Compound  Space group  System  Method  Remark  Result
H interstitial adjacent to the In-terminated InP(001)/HfO$_2$ interface  -  1.3 Å into the InP from interface 2, the lower cation-terminated (001) face of InP against HfO2, bonded to 1 O at charge +1, bonded to 1 Hf + 1 In at charge -1  TASK  one site in one model; shallow levels aren't counted; its depth differs with its charge  stable charge across the gap of InP 1 e
the gas-phase ion-pair formation e⁻ + VCpF → VF⁺ + Cp⁻ + e⁻  -  -  CCSD(T)//ωB97X-D3(BJ)  not checked against measurements  thermochemical threshold energy at 0 K 10.42 eV
RuO2  P42/mnm  F trapped at a vacancy of O, F next to 3 Ru and 1 O, including the vacancy's formation, F taken from HF with release of H2, removed O referred to the pure element  r2SCAN+rVV10 on rescaled r2SCAN geometries  not checked against measurements; run without spin, though r2SCAN would give the crystal moments  solution energy (without zero-point energy) 2.12 eV; solution energy (with zero-point energy from r2SCAN) 2.08 eV
4H-SiC  -  interstitial C neighboring Ga incorporated on the Si sublattice (C$_\text{i}$–Ga$_\text{Si}$), 4H polytype, charge 0, spin 1/2, on the quasi-cubic site of Si, about Cs symmetry, nucleus: Si with 4 C at 1.86 to 1.90 Å, 3.27 Å from the atom with the most spin, mean of 2 alike  DFT-HSE06  -  net spin on the atom (in its Voronoi cell) 0.006 electrons; net s spin on the atom (in its PAW sphere) 0.001 electrons; net d spin on the atom (in its PAW sphere) 0.001 electrons
freestanding rutile-type TiO$_2$ (P42/mnm) nanosheet with (110) faces and a thickness of 6 cation layers  -  2 Sc_Ti and 1 V_O in a bare 2×1 cell of 38 Å², dopants in the first subsurface cation layer  r2SCAN+rVV10  not checked against measurements  mean change on doping in the bond vectors of cation layer 1 (counted from the face near the dopants) 0.34 Å; mean change on doping in the bond vectors of cation layer 2 (counted from the face near the dopants) 0.33 Å; mean change on doping in the bond vectors of cation layer 3 (counted from the face near the dopants) 0.09 Å; mean change on doping in the bond vectors of cation layer 4 (counted from the face near the dopants) 0.04 Å; mean change on doping in the bond vectors of cation layer 5 (counted from the face near the dopants) 0.02 Å; mean change on doping in the bond vectors of cation layer 6 (counted from the face near the dopants) 0.01 Å
gas-phase abstraction Ru(MeCp)2 + O → Ru(cyclo[C(CH2)CHCHCHCH])(MeCp) + OH  -  -  ωB97X-D3(BJ)  -  Hirshfeld charge on the Ru in the first product 0.30 e; O-H distance (new bond in the second product) 0.98 Å; O-H Mayer bond order (new bond in the second product) 0.99; Hirshfeld charge on the O in the second product -0.17 e
the reaction Ni(acac)2(g) + 6 HCOOH(g) → Ni(s) + 16 CO(g) + 13 H2(g)  -  acac: acetylacetonate  rev-vdW-DF2  this method missed its lab check, putting depositions too far uphill  electronic reaction energy 21.07 eV; reaction free energy with each gas at 1 bar (200 °C) 2.87 eV; reaction free energy with each gas at 1 bar (300 °C) -0.19 eV; reaction free energy with each gas at 1 bar (400 °C) -3.26 eV
otherwise H-covered Ge(001) with a (2×1) reconstruction  -  reaction Si3H8(g) → Si2H5* + SiH3* (dissociative adsorption; Si2H5 goes to the Ge atom and SiH3 to the Sn atom) at neighbouring atoms of two dimers in one row (bare Ge and bare Sn), 2.56 nm² simulation cell  rev-vdW-DF2//r2SCAN+rVV10  not checked against measurements  adsorption energy before reaction (negative if bound) -0.56 eV; reaction energy (from the separated reactants to the product) -1.58 eV
m-ZrO$_2$  -  interstitial F atom neighboring F incorporated on the O sublattice (F$_\text{i}$–F$_\text{O}$), charge -1, spin 1/2, on the O site with 3 Zr at a mean 2.09 Å, about C1 symmetry, nucleus: F with 3 Zr at 2.24 to 2.52 Å, 1 F at 2.27 Å and 4 O at 2.36 to 2.54 Å, part of the defect, 2.52 Å from the atom with the most spin  DFT-HSE06  -  net spin on the atom (in its Voronoi cell) 0.018 electrons; net p spin on the atom (in its PAW sphere) 0.002 electrons
initially bare Si(111), with adatoms and rest atoms (2×2), after adsorbing 7.8 Cl per nm²  -  reaction 1/2 Cl2(g) → Cl(surface), 1.53 nm² cell  r2SCAN+rVV10  this method missed its lab check on metals; a rebuilt layer, which a real surface needn't reach  mean reaction energy (from zero up to this coverage) -2.72 eV; mean reaction energy (from 5.2 per nm² up to this coverage) -2.66 eV
zinc-blende GaAs  F-43m  As on Ga's site next to Zn on Ga's site, in its lowest form at each charge  DD-r2SCAN  -  transition level above valence band (+1/0) 0.67 eV; pressure coefficient of the transition level's height above the valence band (+1/0) 17 meV/GPa; pressure coefficient of the transition level's depth below the conduction band (+1/0) 97 meV/GPa
reaction Ir(MeCp)(cod)* → Ir(cod)* + (MeCp)* on Ir(111) precovered with 5.6 CO per nm²  -  1.61 nm² cell, cod: 1,5-cyclooctadiene  RPBE//rev-vdW-DF2  DFT didn't follow the whole path  energy of the transition state relative to the gas-phase reactant 2.82 eV
alpha-Al2O3  R-3c  Ga on Al's site next to interstitial H, net spin 0 μB at charge +1 and 1 μB at charge 0, in a metastable form at charge +1  DFT-HSE06  one charge is never the lowest (negative U)  transition level above valence band (+1/0) 5.98 eV; transition level below conduction band (+1/0) 2.14 eV
interstitial H atom near the interface of Al$_2$O$_3$ with In$_{0.5}$Ga$_{0.5}$As(110)  -  6.0 Å into the amorphous Al2O3 from interface 2, the lower (110) face of In0.5Ga0.5As against Al2O3, bonded to 1 O at charge +1, bonded to 2 Al at charge -1  HISS  one site in one model; shallow levels aren't counted; includes a wider rearrangement of the stack; its depth differs with its charge  stable charge with the Fermi level at the VBM of In0.5Ga0.5As 1 e; stable charge with the Fermi level at the CBM of In0.5Ga0.5As -1 e
rupture of the Si-N bond of Si(NH$_2$)F$_2$-N(SiH$_3$)$_2$ (cluster model of silicon nitride) in aqueous solution by the anion HO$_2$⁻ with its O-O bond kept  -  associative pathway, 3 additional explicit waters, etchant concentration 1 mol/L  r2SCAN-D4/SMD//B3LYP-D4  this method missed its lab check; probably overstates the barrier, as another protonated group would leave first; ωB97M-V's Si-N barriers are far below those from measured etch rates  Gibbs energy barrier at 25 °C (largest rise from the reactants or any minimum reached first) 48.5 kJ/mol; log10 of the Eyring rate per bond in s⁻¹ (25 °C, 1 mol/L of etchant) 4.3
transition state for the protolysis reaction Co(CH$_2$CHCH$_2$)(CO)$_3$ + CH$_3$CH(CH$_3$)OH → Co(CH$_3$CH(CH$_3$)O)(CO)$_3$ + CH$_3$CHCH$_2$ in the gas phase  -  along the triplet reaction coordinate  ωB97X-D3(BJ)  -  H-C distance (forming bond) 1.45 Å; H-C Mayer bond order (forming bond) 0.51
gaseous Co(CO)2(NO)(PH3)  -  name: dicarbonyl(nitrosyl)(phosphine)cobalt  binary-encounter-Bethe (BEB) theory on G0W0 levels//ωB97X-D3(BJ)  not checked against measurements; spin-contaminated  peak total electron-impact ionization cross section 17.9 Å²; electron energy at the peak of the ionization cross section 92 eV
bare Cu(111)  -  one impact of a neutral 50 eV Ar atom, incident at 30° from the normal, on a line that passes 0.44 Å from Cu at the top and 1.77 Å from Cu at the top, slab at 0 K, at the moment of the greatest force on the projectile  RPBE on r2SCAN geometries  not checked against measurements; one trajectory, not a mean  potential energy (relative to the slab at rest and the projectile far away) 28.59 eV
cubic ZnTe  -  Ni incorporated on the Zn sublattice (Ni$_\text{Zn}$), total magnetic moment 2 μB for q = 0 and 1 μB for q = -1  HISS  -  mass-weighted displacement ΔQ between the charge states (0/-1) 2.64 amu^½ Å; largest displacement of an atom between the charge states (0/-1) 0.10 Å
amorphous In-Ga-Zn oxide (In:Ga:Zn = 2:1:3)  -  O atom (bonded to 4 Zn at 1.95 to 2.05 Å), defect-free, quenched sample 7  HSE06 on r2SCAN geometries  such values missed their lab check; a learned potential made the glass  quadrupole coupling C_Q of ¹⁷O 2.04 MHz
a-InGaZnO (In:Ga:Zn = 10:1:1)  -  In atom (with a share of the trapped electrons; neighbours O at 2.16, 2.22, 2.26 and 2.28 Å; nearest metal In at 2.87 Å; 1.91 Å from the defect) at an O vacancy with one H 2.3 Å away (charge -1; as H on metal; the missing O was bonded to 3 In; the metals nearest to the vacant site are In at 1.5 Å, In at 1.9 Å, In at 2.3 Å, In at 3.1 Å and In at 3.5 Å)  HSE06 on r2SCAN geometries  such values missed their lab check, which had only other elements; a learned potential made the glass; it may ionize in a larger cell; metals trap two of the electrons, and in HSE06 such forms are almost never as stable as charge +1; the sign means little, as η is near 1  quadrupole coupling C_Q of ¹¹⁵In 337 MHz; field-gradient asymmetry η 0.90
F-43m GaP with [Sn_Ga] = 1.5×10²¹ cm⁻³ (6.25% of Ga sites)  -  neutral dopants arranged periodically, fixed undoped r2SCAN cell, without spin-orbit interaction  HSE06 on r2SCAN geometries  this method missed its lab check  calculated change in the band gap (undoped host with as many electrons in jellium) -0.061 eV
Ca-substituted InP (F-43m, 1.56% Ca occupancy on the In site, 3.1×10²⁰ cm⁻³)  -  neutral dopants in a periodic supercell, lattice constants fixed at the undoped r2SCAN+rVV10 values, without SOC  DFT-r2SCAN  the same calculation in HSE06 missed its lab check  calculated change in the band gap on doping (between the host-like band edges) 0.022 eV
hydroxylated anatase TiO2(001), with 4.7 terminal OH per nm²  -  reaction O-Ti(OMe)3* + H2O → O-Ti(OH)(OMe)2* + MeOH (co-reactant's ligand exchange; following O-H* + Ti(OMe)4 → O-Ti(OMe)3* + MeOH; the grafted Ti is bonded to one O and one OH of the surface), 1.28 nm² cell  r2SCAN+rVV10  this method missed its lab check on barriers; a higher saddle may lie on the way; the barrier may be largely the molecule's release from another site; the saddle covers only a later part of the step  activation barrier (from the adsorbed state) 0.84 eV; transition-state energy (relative to the separated reactants) 0.02 eV; overall barrier (largest rise from any state to a later one, desorption included) 1.44 eV